Computed values

At the TASK on r²SCAN+rVV10 geometries level, a zero-bias MIM junction of FE Hf₀.₅Zr₀.₅O₂(001) (Pca2_1) with Mo(110) on both sides (8 cation planes thick, ordered alloy, bcc Mo strained to fit the film, abrupt single-domain model, polarization counted from cubic fluorite, with Nb in place of the metal of the electrode's first plane at its top interface, at the top electrode) (remark: the same calculation in r2SCAN+rVV10 missed its lab check; includes any change in the interface's bonding) shows a change in the electron barrier on polarization switching (pointing away from the electrode minus toward it) of -0.10 eV.
According to PBEsol on r²SCAN geometries, an extra W atom in organosilicate glass (SiCOH), CH₂ bridge fraction 25% (charge +3, Fermi level at mid-gap, mean over cells' lowest sites) (remark: not checked against measurements; the glass is a bond-switching model) has a solution energy (against bulk W) of 11.18 eV and a solution energy (against a free W atom) of 2.04 eV.
At the r²SCAN level, a Zn atom (neighbours O at 1.97, 1.98 and 1.99 Å; H at 1.66 Å; nearest metal Zn at 2.80 Å; 1.66 Å from the defect) at interstitial H (charge -1; as H on metal; nearest metals Zn at 1.7 Å, Zn at 1.7 Å, Zn at 2.9 Å, Zn at 3.1 Å and Zn at 3.2 Å) in amorphous In-Zn oxide (In:Zn = 1:5) (remark: not checked against measurements; a learned potential made the glass; usually not the lowest form at this charge; without the cell's charged background, about 0.2 eV higher per unit of positive charge; with the core hole its sign may differ) shows an initial-state Zn 1s binding-energy shift (relative to its element's mean in the defect-free film) of 0.28 eV and an initial-state Zn 1s binding-energy shift (relative to the same atom without the defect) of 0.14 eV.
According to HSE, N on C's site next to a vacancy of C in 4H-SiC in P63mc (on the hexagonal site of C and the quasi-cubic site of C, net spin 0 μB at charge +1 and 1 μB at charge 0, in a metastable form at charge +1) has a mass-weighted displacement ΔQ between the charge states (+1/0) of 1.63 amu^½ Å and a largest displacement of an atom between the charge states (+1/0) of 0.22 Å.
At the r²SCAN level, antipolar orthorhombic (Pbca) HfO2 with Gd on 12.5% of the cation sites, Si on 6.25% of the cation sites and compensating vacancies on 3.12% of the O sites (stress-free, one quasi-random Hf26Gd4Si2O62 cell) (remark: not checked against measurements) shows a shortest edge of the pseudocubic cell of 5.050 Å, a middle edge of the pseudocubic cell of 5.081 Å and a longest edge of the pseudocubic cell of 5.285 Å.
At the r²SCAN+rVV10 on rev-vdW-DF2 geometries level, an ordered monolayer of C6H6O (R-OH → RO* + ½ H2, R = phenyl) on bare RuAl(110) (remark: not checked against measurements; r2SCAN+rVV10's magnetism here may be an artefact; a small difference, which magnifies errors; at one density or more, a ring has leant over, and binds through its carbons) shows a reaction energy per added molecule (on going from 3.19 to 3.99 per nm², negative if favourable) of -1.0 eV.
At the r²SCAN level, Cu on the Sc site at the coincidence interface between Al₃Sc(111) and N-terminated TaN(0001) in the WC structure (substituting on the most compressed Sc site, one solute atom per 0.87 nm², matched at 1:4 surface cells, rotated by 0°, TaN strained by -1.6% and -1.6%) (remark: not checked against measurements; an idealized interface, with no sites tried inside the TaN) shows a segregation energy from a substitutional site in bulk Al3Sc (negative if bound) of -0.56 eV.
According to DD-PBE0 on HSE06 geometries, the S_{O}–Ca_{Hf} center in m-hafnia (charge -1, spin 1/2, on the O site with 3 Hf at a mean 2.08 Å, about C1 symmetry, nucleus: Ca with 6 O at 2.19 to 2.40 Å and 1 S at 2.90 Å, part of the defect, 2.9 Å from the atom with the most spin) (remark: this charge is never the stable one; the isotropic part lacks core polarization) has an isotropic ⁴³Ca hyperfine coupling a of -2.09 MHz and an axial ⁴³Ca hyperfine coupling b (A∥ = a + 2b) of -0.94 MHz.
According to RPBE//rev-vdW-DF2, SiCl₄ adsorbed on the Si-terminated CoSi₂(111) surface pre-covered by 5.4 Co nm⁻² (1.12 nm² cell) (remark: the same calculation in rev-vdW-DF2 missed its lab check on clean surfaces; it binds differently on the clean surface) has a change in adsorption energy from the clean surface (positive if weaker) of -0.07 eV.
At the r²SCAN+rVV10 level, the reaction Zr* + 4 F* + 3 C2H6(g) → Zr vacancy + ZrF(C2H5)3(g) + 3 HF(g) at a top Zr atom (originally bonded to 6 F) on amorphous ZrF₄ model (1.39 nm² cell) (remark: this method missed its lab check on which materials etch; one site of one small amorphous model) shows an overall reaction energy per atom removed of 10.57 eV.
At the r²SCAN ΔSCF on r²SCAN+rVV10 geometries level, a surface Zn atom (bonded to 4 O; 1.3 Å below the adsorbate-free surface's top heavy atom; one of 2 alike) beside intact adsorbed Cl2 on hydroxylated wz-ZnO(0001) (5.6 μ-OH nm⁻²) (coverage 0.92 per nm²) (remark: its lab check passed, but had no case like this; the slab has an unscreened polarization field; partly dissociated, with a bond stretched by over 18%; the slab's own field lowers the top's lines by roughly 0.2 eV against the substrate's; its calibration, in a metal, may not carry over; at best metastable, as a reacted form is lower; a bond of the surface opens) shows a core-level Zn 2p3/2 binding energy (from the vacuum level of the adsorbate-free surface, calibrated to one measured line) of 1024.70 eV.
At the r²SCAN on r²SCAN+rVV10 geometries level, a C atom (bonded to H, 2 C and Hf, and to 3 Ta of the surface) of intact adsorbed HfCp(NMe2)3 on clean Ta(110) surface (coverage 0.81 per nm²) (remark: partly dissociated, with a bond stretched by over 18%) shows a Bader charge of C (ground state) of -0.52 e, a Bader charge of C (with the core hole, counting its charge) of -1.15 e and an adsorbate's gain of Bader electrons with the core hole (which overstates the charge transfer) of 0.81.
According to rev-vdW-DF2 with HSE06 band edges, the La_{Ge} defect in rutile germania in P4₂/mnm (with the pure elements as reservoirs) (remark: not converged with the cell's size; not checked against measurements) has a formation energy with Fermi level in mid gap of 1.39 eV and a most stable charge with Fermi level in mid gap of -1 e.
According to r²SCAN with a full core hole, an O atom (neighbours Zn at 1.88 Å (which has 3 O), Ga at 1.94 Å (4 O), Zn at 2.04 Å (4 O), Zn at 2.22 Å (4 O); 2.75 Å from the defect) at an O vacancy (charge +2; the missing O was bonded to 4 Zn; nearest metals Zn at 2.1 Å, Zn at 2.6 Å, Zn at 2.8 Å, Zn at 2.9 Å and Ga at 3.5 Å) in amorphous In-Ga-Zn oxide (In:Ga:Zn = 1:3:6) (1 eV broadening, energy scale calibrated to ZnO's measured peak) (remark: such values missed their lab check; a learned potential made the glass) has an onset of the O K-edge absorption (where the cross-section reaches 0.25 Mb) of 532.22 eV, a centroid of the O K-edge absorption (over 528 to 548 eV) of 538.45 eV, a peak energy of the O K-edge absorption (1st of 3 peaks) of 534.6 eV, a peak energy of the O K-edge absorption (2nd of 3 peaks) of 538.0 eV and a peak energy of the O K-edge absorption (3rd of 3 peaks) of 544.2 eV.
At the rev-vdW-DF2//r²SCAN+rVV10 level, the reaction 1/2 F2(g) → F(surface) on clean Ag(100) surface after uptake of 0.8 F atoms/nm² (1.33 nm² cell) (remark: r2SCAN+rVV10 missed its lab check) shows a mean reaction energy (from zero up to this coverage) of -2.66 eV.
According to r²SCAN+rVV10 on rescaled r²SCAN geometries, Br trapped at a vacancy of W in WN in Pm-3m (Br next to 3 W and 7 N, host N displaced off the lattice sites, including the vacancy's formation, Br taken from HBr with release of H2, removed W referred to the pure element) (remark: not checked against measurements) has a solution energy (without zero-point energy) of 5.17 eV and a solution energy (with zero-point energy from r2SCAN) of 5.19 eV.
According to a mean-field microkinetic model on r²SCAN+rVV10//rev-vdW-DF2 (worse than guessing on published processes), thermal ALD of Cu on Cu(111) from Cu(dmap)2, then N2O (doses: 10 Pa for 2 s then 100 Pa for 10 s, with 5 s purges, dmap: 1-dimethylamino-2-propoxide) (remark: this model missed its lab check; deposition by the precursor itself is probably false at low temperatures; the precursor already loosens a ligand as it lands; the model has no sink for the precursor's carbon, so any that stays limits growth; saturation is unsure, as dense layers rebuild the surface; no growth of Cu, with solid C favoured; that may be false, as this functional puts deposition too far uphill) has a net Cu growth per cycle (100 °C) of 0.00 atoms/nm².
At the PBEsol ΔSCF on r²SCAN geometries level, the Zr_{Sc}–Zr_{Sc} center in cubic scandia in Ia3̄ (charge 0, on the Sc site with 6 O at 2.08 to 2.16 Å, atom: Zr with 6 O at 2.07 to 2.31 Å, part of the defect) (remark: such values missed their lab check, which had only other elements) shows a core-level Zr 3d binding-energy shift (relative to Zr on Sc's site at charge +1) of -1.32 eV.
At the rev-vdW-DF2//r²SCAN+rVV10 level, the etch step *MoO2Cl + *Cl → MoO2Cl2(g) (the Mo is an adatom, and takes Cl from the terrace) on Mo(110) with 3.6 Cl per nm² on its terrace (1.12 nm² cell) (remark: not checked against measurements) shows a reverse barrier (from the adsorbed products) of 0.05 eV.
At the LAK on r²SCAN geometries level, an O atom (bonded to 1 Ga and 2 Zn; 3.24 Å from the defect) at an O vacancy holding one H (charge -1; as H on metal; the missing O was bonded to 1 Ga and 2 Zn; nearest metals Zn at 1.3 Å, Zn at 2.0 Å, Ga at 2.7 Å, Ga at 3.2 Å and Ga at 3.4 Å) in amorphous gallium zinc oxide with an atomic Ga:Zn ratio of 1:2 (remark: such values missed their lab check; a learned potential made the glass; metals trap two of the electrons, and in HSE06 such forms are almost never as stable as charge +1; the sign means little, as η is near 1) shows a quadrupole coupling C_Q of ¹⁷O of 4.38 MHz.
At the HSE level, the V_{Ga}–B_{Ga} center in zinc blende gallium arsenide in F4̄3m (charge 0, spin 3/2, about Cs symmetry, nucleus: As with 4 Ga at 2.45 to 2.47 Å, 7.27 Å from the atom with the most spin, mean of 2 alike) (remark: the ground state is unsure) shows a net spin on the atom (in its Voronoi cell) of 0.041 electrons, a net s spin on the atom (in its PAW sphere) of 0.002 electrons and a net p spin on the atom (in its PAW sphere) of 0.022 electrons.
At the PBE0-D3(BJ)/SMD//B3LYP-D4 level, HF(aq) cleavage of the B-O linkage in [B(OH)₃-OSiH₃]⁻, a cluster representing borosilicate glass (3 further explicit waters, etchant at 1 mol/L, dissociative path) (remark: this method missed its lab check) shows a Gibbs energy barrier at 25 °C (largest rise from the reactants or any minimum reached first) of 40.5 kJ/mol and a log10 of the Eyring rate per bond in s⁻¹ (25 °C, 1 mol/L of etchant) of 5.7.
According to LAK on r²SCAN geometries, an O atom (bonded to 3 In; 3.66 Å from the defect) at an O vacancy holding one H (charge +1; as H on metal; the missing O was bonded to 3 In and 1 Zn; nearest metals In at 2.1 Å, In at 2.2 Å, Zn at 2.2 Å, In at 2.4 Å and Ga at 2.9 Å) in amorphous mixed oxide of indium, gallium and zinc in the atomic proportions 3:1:1 (remark: such values missed their lab check; a learned potential made the glass) has a quadrupole coupling C_Q of ¹⁷O of 3.23 MHz.
According to r²SCAN, the recoil ejection of TiO2 from the surface of TiN(100), initially bare, with N swapped for 2 O at 1.4 nm⁻² (kick along the outward normal to the group TiO2 as a whole with ligands that it shared with its neighbours, which has 4 Ti-N and 4 O-Ti bonds to the surface and whose Ti lies 1.65 Å below the highest atom, 0.71 nm² cell at 0 K) (remark: not checked against measurements) has a frozen-atom removal energy (to take neutral TiO2 far away with every atom frozen) of 11.78 eV.
According to harmonic transition-state theory on r²SCAN+rVV10//rev-vdW-DF2, the reaction Ta(NH2)(Cp)* → TaCp(NH)* + H* on N-terminated ε-TaN(10-11) (remark: the same calculation in rev-vdW-DF2 missed its lab check on barriers; the barrier may be too low, as DFT didn't follow the whole path) has a log10 of the forward rate constant in s⁻¹ (200 °C) of 8.9, a log10 of the forward rate constant in s⁻¹ (300 °C) of 9.6, a log10 of the forward rate constant in s⁻¹ (400 °C) of 10.1 and a log10 of the backward rate constant in s⁻¹ (300 °C, per site at unit coverages) of -0.8.
At the LAK on r²SCAN geometries level, the P-4m2 phase of Si₃Ge with arsenic substituted for 0.521% of its silicon atoms (1.9×10²⁰ dopants per cm³) (ordered alloy, periodic array of neutral dopants, site beside 2 Si and 2 Ge, at the undoped r2SCAN lattice, site symmetry mm2, no spin-orbit coupling) (remark: the same calculation in HSE06 missed its lab check; another form is close in energy, and other methods may prefer it) shows an optical effective mass (undoped host with as many electrons in rigid bands) of 0.443 m_e and a unscreened plasma energy (undoped host with as many electrons in rigid bands) of 0.766 eV.
According to RPBE ΔSCF on r²SCAN+rVV10 geometries, an F atom (bonded to Ti, and to Ru of the surface; F-Ti 1.93 Å, F-surface Ru 2.19 Å; one of 2 alike) of intact adsorbed TiF4 on bare Ru(0001) (coverage 0.99 per nm²) (remark: its lab check passed, but had no case like this) has a core-level F 1s binding energy (from the Fermi level, calibrated to one measured line) of 683.67 eV.
At the LAK on r²SCAN geometries level, an O atom (bonded to 1 Ga and 2 Zn at 1.80 to 1.99 Å) in amorphous mixed oxide of indium, gallium and zinc in the atomic proportions 1:3:2 (defect-free, quenched sample 8) (remark: such values missed their lab check; a learned potential made the glass) shows a quadrupole coupling C_Q of ¹⁷O of 3.50 MHz.
According to GGA-PBEsol, a 5-atom Rh cluster on bare monoclinic ZrO2(-111) (unreacted with the surface) (remark: the same calculation in r2SCAN+rVV10 missed its lab check) has an energy of the heaped or upright form less the flat-lying form of -1.56 eV.
At the transition-state theory on PBE0-D3(BJ) on r²SCAN+rVV10 geometries level, one CO2 molecule in borosilicate glass with an atomic ratio B:Si = 4:15 (modeled as Si₃₀B₈O₇₂) (remark: not checked against measurements; the glass is a bond-switching model; may hold only below about 10^4 Pa; uncertain by an order of magnitude or more; a real film may be far more permeable) shows a log10 of the permeability in mol/(m s Pa) (dilute gas, 25 °C, median over 5 cells) of -32.4.
At the ωB97M-V/SMD//B3LYP-D4 level, the NH₃-assisted Si-N hydrolysis step in aqueous etching of SiCN (modeled by the Si(CH₃)₂(NH₂)-NHSiH₃ cluster) (3 further explicit waters, etchant at 1 mol/L, associative path) (remark: this method missed its lab check; the change with temperature is unreliable; ωB97M-V's Si-N barriers are far below those from measured etch rates) shows a Gibbs energy barrier at 80 °C (largest rise from the reactants or any minimum reached first) of 98.8 kJ/mol and a log10 of the Eyring rate per bond in s⁻¹ (80 °C, 1 mol/L of etchant) of -1.8.
According to ωB97M-V//r²SCAN+rVV10, the etch step *AlCl2 + Cl2(g) → *AlCl2-Cl + Cl (on 1 Al and 1 N), where Cl is shared with Al (Cl2 splitting its Cl-Cl bond; once the site has reacted with 2 Cl2) on clean AlN(101̄0) slab (0.93 nm² cell) (remark: not checked against measurements) has an adsorption energy before reaction (negative if bound) of -0.61 eV.